PtPd2Cs2S4 (Fmmm) | PBEsol | average bond length from Pd to its 4 closest atoms 2.345 Å